Calculated properties

| formula | space group | system | theory | exothermicity of the O2 uptake reaction [eV per molecule] | first-step O2 uptake by mass [%] |
|---|---|---|---|---|---|
| In1 Nb12 Sn3 | Pmmm | species: O2 | r²SCAN | 8.76 | 2.6 |